Simulation summary

formula & system & method & remark & result \\
\hline
interstitial C near the interface of SiO2 on the polar faces of 4H-SiC (model 3) & 0.6 Å into the amorphous SiO2 from interface 2, the C face, (000-1), of 4H-SiC against SiO2, bonded to 1 C + 1 O at charge +2, bonded to 1 C + 1 H + 1 O + 1 Si at charge -2 & HISS & one site in one model; includes a wider rearrangement of the stack; the defect moves or rebonds away from this site; the same calculation in HSE06 missed its lab check & effective electron correlation energy, U_eff, of the defect in charge state 0 3.36 eV; effective electron correlation energy, U_eff, of the defect in charge state -1 -0.32 eV \\
O_i near the Al$_2$O$_3$/Al$_{0.25}$Ga$_{0.75}$N(0001) interface & 3.8 Å into a-Al$_2$O$_3$ from interface 1, Ga-face Al$_{0.25}$Ga$_{0.75}$N(0001)/a-Al$_2$O$_3$, bonded to 2 Al + 1 O for q = 0, to 3 Al for q = -2 & r²SCAN & one site in one model; the same calculation in HSE06 missed its lab check & effective electron correlation energy, U_eff, of the defect in charge state -1 0.07 eV \\
near-interface arsenic vacancy at the Al$_2$O$_3$/In$_{0.5}$Ga$_{0.5}$As(001) interface with cation termination & depth 4.9 Å into In$_{0.5}$Ga$_{0.5}$As from interface 1 (top cation-terminated In$_{0.5}$Ga$_{0.5}$As(001)/Al$_2$O$_3$ interface), bonded to 2 Ga and 2 In & HISS & one site in one model; the defect moves or rebonds away from this site; includes a wider rearrangement of the stack; the same calculation in HSE06 missed its lab check & effective electron correlation energy, U_eff, of the defect in charge state -2 -0.15 eV \\
O at an interstitial site in amorphous In-Ga-Zn oxide (In:Ga:Zn = 2:1:3 at. ratio) & at a site where it rests at charge 0 as a peroxide ion, with O bonded to Zn at 2.01 Å, Ga at 2.13 Å, Zn at 2.39 Å, and O bonded to Zn at 1.98 Å, Zn at 2.09 Å, In at 2.50 Å & HSE & a learned potential made the glass; not checked against measurements, and a related check on crystals missed; a single hole may be bound too weakly; one site in one model; includes a lasting rearrangement of the glass & effective electron correlation energy (U) -0.64 eV \\
H interstitial near Si$_3$N$_4$ on both polar faces of GaN & interface 1: amorphous Si$_3$N$_4$ on the (0001) Ga-terminated face of GaN, site 5.0 Å into the Si$_3$N$_4$, bonded to 1 N at q = +1, to 1 Si at q = -1 & TASK & one site in one model; its depth differs with its charge; the same calculation in HSE06 missed its lab check & effective electron correlation energy, U_eff, of the defect in charge state 0 -3.33 eV \\
extra O atom at an interstitial site near the amorphous Al$_2$O$_3$/amorphous In$_3$GaZn$_2$O$_8$ interface & depth 2.6 Å in amorphous In$_3$GaZn$_2$O$_8$ measured from interface 2, bonds to 1 O and 1 Zn in the +1 charge state and to 1 Ga, 1 In and 1 Zn in the -2 state & TASK & one site in one model; its depth differs with its charge; the same calculation in HSE06 missed its lab check & effective electron correlation energy, U_eff, of the defect in charge state -1 0.00 eV \\
C_i near the Al$_2$O$_3$/4H-SiC(0001) interface & 4H-SiC(0001)/a-Al$_2$O$_3$, Si face, interface 1, 1.1 Å into a-Al$_2$O$_3$, with 1 Al + 2 O nearest neighbours in charge state +2 and 3 Al + 1 O in charge state -2 & r²SCAN & one site in one model; includes a wider rearrangement of the stack; the same calculation in HSE06 missed its lab check & effective electron correlation energy, U_eff, of the defect in charge state +1 0.58 eV \\
O vacancy near the amorphous Y$_2$O$_3$/amorphous SiO$_2$ interface & at a depth of 2.7 Å in amorphous Y$_2$O$_3$ from interface 1, 4-fold coordinated by Y & TASK & one site in one model; not converged with the cell's size; the same calculation in HSE06 missed its lab check & effective electron correlation energy, U_eff, of the defect in charge state -1 0.66 eV \\
V_O near the amorphous-Al$_2$O$_3$/ZnO(11-20) interface & at a depth of 3.5 Å in amorphous Al$_2$O$_3$ from interface 2, 3-fold coordinated by Al & HISS & one site in one model; a nearby site is lower; a lower state of another sort isn't counted; not converged with the cell's size; a lower structure may be missing; the same calculation in HSE06 missed its lab check & effective electron correlation energy, U_eff, of the defect in charge state +1 0.39 eV \\
O vacancy near the amorphous La$_2$O$_3$/amorphous HfO$_2$ interface & at a depth of 5.8 Å in amorphous La$_2$O$_3$ from interface 2, 4-fold coordinated by La & HSE & one site in one model; a lower electronic state wasn't relaxed; includes a wider rearrangement of the stack; not converged with the cell's size; a lower structure may be missing; this method missed its lab check & effective electron correlation energy, U_eff, of the defect in charge state +1 0.38 eV \\
a regular Si atom (as a self-trapping site) near the interface of amorphous HfO2 on amorphous SiO2 & 2.2 Å into the amorphous SiO2 from interface 1, at a site bonded to 4 O & HSE & one site in one model; this method missed its lab check & effective electron correlation energy, U_eff, of the defect in charge state -1 -0.47 eV \\
near-interface V_Ga for Si$_3$N$_4$ on polar-face Al$_{0.25}$Ga$_{0.75}$N & depth 5.8 Å into Al$_{0.25}$Ga$_{0.75}$N from interface 1 (metal-face Al$_{0.25}$Ga$_{0.75}$N(0001)/Si$_3$N$_4$ interface), bonded to 4 N & TASK & one site in one model; the same calculation in HSE06 missed its lab check & effective electron correlation energy, U_eff, of the defect in charge state -1 0.57 eV; effective electron correlation energy, U_eff, of the defect in charge state -2 0.40 eV \\